[r²SCAN+U] orthorhombic SmTiO3 (Pnma): site moments without 4f moments (Ti) = 0.68 μB